{"formula": "Ir(111) under a methylated silica monolayer that faces it with 4 metal-bound oxygens per Si8O12 cell", "case": "low-k insulator, modelled", "xc": "rev-vdW-DF2", "remark": "not checked against measurements; an idealized interface", "energy gained as the hydroxylated monolayer bonds to the metal and releases H2 (positive if favorable) [J/m²]": -0.248}
{"formula": "Mo(110) under a methylated silica monolayer that faces it with 4 metal-bound oxygens per Si8O12 cell", "case": "low-k insulator, modelled", "xc": "rev-vdW-DF2", "remark": "not checked against measurements; an idealized interface", "energy gained as the hydroxylated monolayer bonds to the metal and releases H2 (positive if favorable) [J/m²]": 1.083}